BaCoO2 [Cmme] (+1.5% biaxial strain in the (010) plane) was studied in rigid-ion Morse (force field), where its elastic strain energy equals 4.302 meV atom⁻¹ and its average of the two in-plane principal stresses (tension taken as positive) equals 2.929 GPa.
PdSb3Sc2 [P-4m2] (+1.5% (001) biaxial strain, out-of-plane dimension fixed) was studied in SevenNet-l3i5 (machine-learned potential) (remark: doubtful: it relaxed to a cell whose proportions differ from the given one's by over 8%), where its elastic strain energy equals 6.526 meV atom⁻¹ and its average of the two in-plane principal stresses (tension taken as positive) equals 2.954 GPa.
Within PET-MAD-S 1.6 (machine-learned potential), V8Ga4BC3 [R3m] (+0.8% biaxial strain in the (0001) plane) is found to have an elastic strain energy of 1.303 meV atom⁻¹ and an average of the two in-plane principal stresses (tension taken as positive) of 2.113 GPa.
CaCuRuSi2 [I-4m2] (-1.5% equibiaxial strain in (001)) was studied in DFT (r2SCAN) (remark: doubtful), where its elastic strain energy equals 4.115 meV atom⁻¹.
Within DFT-PBEsol, AlO6ScZn3 [R3m] (-2.25% equibiaxial strain in (11-20)) is found to have an elastic strain energy of 9.699 meV atom⁻¹ and an average of the two in-plane principal stresses (tension taken as positive) of -5.689 GPa.
Al4CdSb4Se [R3m] (+2.4% uniaxial deformation along [11-20]) was studied in PET-MAD-S 1.6+D3(BJ) (machine-learned potential), where its elastic strain energy equals 3.455 meV atom⁻¹ and its axial stress under uniaxial loading (tensile positive) equals 1.605 GPa.
Within DFT-PBEsol, CaF6Ti [Fm-3m] (+2% equibiaxial strain in (001)) is found to have an elastic strain energy of 6.634 meV atom⁻¹ and an average of the two in-plane principal stresses (tension taken as positive) of 2.884 GPa.
AlPt2 [Pnma] (+1.2% equibiaxial strain in (010)) was studied in PET-MAD-S 1.6 (machine-learned potential), where its elastic strain energy equals 2.546 meV atom⁻¹ and its average of the two in-plane principal stresses (tension taken as positive) equals 2.263 GPa.
P3-type NaS2V (-1% uniaxial deformation along [11-20]) was studied in SevenNet-0 (machine-learned potential) (remark: not the ground state), where its elastic strain energy equals 0.278 meV atom⁻¹ and its axial stress under uniaxial loading (tensile positive) equals -0.485 GPa.
As3B5PSb [R3m] (+2% equibiaxial strain in (10-10)) was studied in GFN1-xTB (tight binding), where its elastic strain energy equals 11.54 meV atom⁻¹ and its average of the two in-plane principal stresses (tension taken as positive) equals 6.604 GPa.
AgCu4Ir [P3m1] (+2% uniaxial deformation along [11-20]) was studied in hybrid DFT (HSE06), where its elastic strain energy equals 2.781 meV atom⁻¹ and its axial stress under uniaxial loading (tensile positive) equals 3.488 GPa.
A two-dimensional (2D) nanosheet of Se2SnZn (in-plane εxx = εyy = +1.2%) was studied in DFT (r2SCAN), where its elastic strain energy equals 2.361 meV atom⁻¹ and its mean in-plane 2D stress (positive = tensile) equals 0.985 N/m.
Pd4RhSc5 [P4/mmm] (+2% (100) biaxial strain, out-of-plane dimension fixed) was studied in DFT (r2SCAN) (remark: doubtful), where its elastic strain energy equals 11.98 meV atom⁻¹.
Within SCAN, ordered Ga0.75Al0.25P0.25As0.75 [Pmm2] (-3% uniaxial deformation along [100]) is found to have an elastic strain energy of 8.405 meV atom⁻¹ and an axial stress under uniaxial loading (tensile positive) of -4.158 GPa.
Within PET-OMat-S (machine-learned potential), SSbSc [P4/nmm] (+4.5% uniaxial deformation along [001], cell otherwise fixed) is found to have an elastic strain energy of 17.05 meV atom⁻¹ and an axial stress under uniaxial loading (tensile positive) of 5.388 GPa.
Within DFT (r2SCAN), Ga4AlAs2Sb3 [Imm2] (+1% biaxial strain in the (100) plane) is found to have an elastic strain energy of 2.077 meV atom⁻¹ and an average of the two in-plane principal stresses (tension taken as positive) of 1.316 GPa.
As3Ga4InN2 [R3m] (+2.4% uniaxial deformation along [11-20]) was studied in DFT (r2SCAN), where its elastic strain energy equals 1.820 meV atom⁻¹ and its axial stress under uniaxial loading (tensile positive) equals 1.745 GPa.
B20 AlPt (-0.8% uniaxial deformation along [001]) was studied in PET-MAD-S 1.6 (machine-learned potential), where its elastic strain energy equals 0.586 meV atom⁻¹ and its axial stress under uniaxial loading (tensile positive) equals -1.604 GPa.
ordered PbS0.4Se0.2Te0.4 [I4mm] (+3% (110) biaxial strain, out-of-plane dimension fixed) was studied in MACE-MPA-0 (machine-learned potential), where its elastic strain energy equals 12.41 meV atom⁻¹ and its average of the two in-plane principal stresses (tension taken as positive) equals 1.929 GPa.
Within rigid-ion Morse (force field), Mg2O4Sn [C2/m] (+0.75% uniaxial deformation along [100]) is found to have an elastic strain energy of 0.304 meV atom⁻¹ and an axial stress under uniaxial loading (tensile positive) of 1.117 GPa.
Within DFT-PBEsol, La2TaNbO8 [C2] (-0.75% biaxial strain in the (100) plane) is found to have an elastic strain energy of 1.042 meV atom⁻¹ and an average of the two in-plane principal stresses (tension taken as positive) of -1.604 GPa.
Within SCAN, Ga2Ru [Fddd] (+1% equibiaxial strain in (001)) is found to have an elastic strain energy of 3.257 meV atom⁻¹ and an average of the two in-plane principal stresses (tension taken as positive) of 3.150 GPa.
Within PET-OMat-S (machine-learned potential), LaLuO3 [P3m1] (+1.6% (11-20) biaxial strain, out-of-plane dimension fixed) is found to have an elastic strain energy of 5.457 meV atom⁻¹ and an average of the two in-plane principal stresses (tension taken as positive) of 3.595 GPa.
Within DFT-PBEsol, La2CdPtO6 [R-3] (+2.4% uniaxial strain along [1-100], other dimensions held) is found to have an elastic strain energy of 4.776 meV atom⁻¹ and an axial stress under uniaxial loading (tensile positive) of 4.916 GPa.
BaPb2Te3 [P-3m1] (-1% biaxial strain in the (0001) plane) was studied in MACE-MPA-0 (machine-learned potential), where its elastic strain energy equals 1.248 meV atom⁻¹ and its average of the two in-plane principal stresses (tension taken as positive) equals -0.522 GPa.
Within MACE-MPA-0 (machine-learned potential), ordered Ga0.2Al0.8As0.8Sb0.2 [Imm2] (-0.75% equibiaxial strain in (001)) is found to have an elastic strain energy of 0.726 meV atom⁻¹ and an average of the two in-plane principal stresses (tension taken as positive) of -0.640 GPa.
CoNb2 [P-3m1] (-3% equibiaxial strain in (0001)) was studied in WC, where its elastic strain energy equals 24.24 meV atom⁻¹ and its average of the two in-plane principal stresses (tension taken as positive) equals -8.692 GPa.
Within DFT (r2SCAN), willemite-II N4Si3 [I-43d] (+0.5% equibiaxial strain in (001)) is found to have an elastic strain energy of 0.509 meV atom⁻¹ and an average of the two in-plane principal stresses (tension taken as positive) of 1.998 GPa.
Within PET-MAD-S 1.6+D3(BJ) (machine-learned potential), ordered In0.2Ga0.8P0.8Sb0.2 [Imm2] (+1% equibiaxial strain in (001)) is found to have an elastic strain energy of 1.498 meV atom⁻¹ and an average of the two in-plane principal stresses (tension taken as positive) of 1.043 GPa.
Within SOGGA, Cu2Ga4In [C2/m] (+1.5% equibiaxial strain in (100)) (remark: doubtful) is found to have an elastic strain energy of 1.868 meV atom⁻¹.
Within OFR2, LiMoOP [Pmma] (-2.4% equibiaxial strain in (100)) is found to have an elastic strain energy of 8.536 meV atom⁻¹ and an average of the two in-plane principal stresses (tension taken as positive) of -4.779 GPa.
Ac2SiI2 [P-3m1] (-2% biaxial strain in the (0001) plane) was studied in rev-vdW-DF2, where its elastic strain energy equals 6.222 meV atom⁻¹ and its average of the two in-plane principal stresses (tension taken as positive) equals -1.240 GPa.